Compound	Case	Functional	Remark	Result
near-interface C_O plus H in an a-Al₂O₃/a-InGaZnO₄ stack	6.3 Å from interface 2 on the amorphous InGaZnO₄ side	DFT-HSE06	one site in one model; the defect moves or rebonds away from this site; an unsure charge correction; its depth differs with its charge; the passivant doesn't stay bonded at the defect; not checked against measurements	reaction energy of passivation with H₂ as the atomic reservoir, E_F at midgap of amorphous InGaZnO₄ (negative if exothermic) -1.26 eV
H at an N vacancy near the interface of hexagonal BN with monolayer WSe₂	1.9 Å into the h-BN from interface 1	r²SCAN+rVV10	one site in one model; includes a wider rearrangement of the stack; its depth differs with its charge; not checked against measurements	ΔE_pass vs. H₂ molecules, Fermi level at the monolayer WSe₂ midgap (exothermic < 0) -0.77 eV
Ga dangling bond (backed by three N) after H addition, near the interface of Si₃N₄ on the polar faces of GaN	Ga-face GaN(0001)/Si₃N₄, interface no. 1, 0.6 Å on the GaN side	HISS	one site in one model; a lower structure may be missing; not checked against measurements	passivation energy referenced to molecular H₂ (negative = exothermic, E_F at mid-gap of GaN) -0.23 eV
C_Si–H near the SiO₂-on-Si(001) interface, model 3	Si side of interface 1, d = 3.6 Å	DFT-HSE06	one site in one model; not checked against measurements	energy of the passivation reaction with respect to free H₂ molecules, for a Fermi level at the center of the Si bandgap (negative values exothermic) 0.16 eV
near-interface W_Zn plus H in an a-Al₂O₃/a-InGaZn₄O₇ stack	0.0 Å from interface 1 on the amorphous Al₂O₃ side	DFT-HSE06	one site in one model; the passivant doesn't stay bonded at the defect; its depth differs with its charge; not checked against measurements	reaction energy of passivation with H₂ as the atomic reservoir, E_F at midgap of amorphous InGaZn₄O₇ (negative if exothermic) -0.99 eV
Si vacancy with added H near the interface of SiO2 on 4H-SiC(11-20)	site 2.3 Å into 4H-SiC from slab interface 1	DFT-r2SCAN	one site in one model; the defect moves or rebonds away from this site; its rebonding leaves an atom further out short of a bond; the passivant doesn't stay bonded at the defect; its depth differs with its charge; not checked against measurements	reaction energy ΔE for passivation with H₂ molecules as the atom reservoir (ΔE < 0 if exothermic, E_F at midgap in 4H-SiC) -1.37 eV
H-decorated Ge dangling-bond defect (two Ge-Ge back bonds, one Ge-O back bond) close to the Ge(001)-GeO₂ interface	Ge side of interface 1, d = 0.8 Å	DFT-r2SCAN	one site in one model; a lower structure may be missing; not checked against measurements	energy of the passivation reaction with respect to free H₂ molecules, for a Fermi level at the center of the Ge bandgap (negative values exothermic) -0.56 eV
N vacancy with 2 H atoms added near the interface between Al₂O₃ and GaN(0001)	N-face GaN(0001̄)/Al₂O₃, interface no. 2, 6.2 Å on the GaN side	HISS	one site in one model; not checked against measurements	passivation energy referenced to molecular H₂ (negative = exothermic, E_F at mid-gap of GaN) 0.14 eV
an O dangling bond (backed by two Hf) with added H near the interface of amorphous HfO2 on monolayer MoS2	1.2 Å into the amorphous HfO2 from interface 1	HISS	one site in one model; a lower structure may be missing; not checked against measurements	ΔE_pass vs. H₂ molecules, Fermi level at the monolayer MoS₂ midgap (exothermic < 0) -2.38 eV
oxygen vacancy with incorporated hydrogen near the interface between amorphous HfO₂ and the amorphous SiO₂ beneath it	0.8 Å from interface 1 on the amorphous SiO₂ side	DFT-r2SCAN	one site in one model; not checked against measurements	reaction energy of passivation with H₂ as the atomic reservoir, E_F at midgap of amorphous HfO₂ (negative if exothermic) 0.24 eV
oxygen vacancy with incorporated hydrogen near the interface between amorphous La₂O₃ and the amorphous SiO₂ beneath it	1.6 Å from interface 1 on the amorphous SiO₂ side	HISS	one site in one model; the defect moves or rebonds away from this site; the passivant doesn't stay bonded at the defect; an unsure charge correction; its depth differs with its charge; not checked against measurements	reaction energy of passivation with H₂ as the atomic reservoir, E_F at midgap of amorphous La₂O₃ (negative if exothermic) -1.58 eV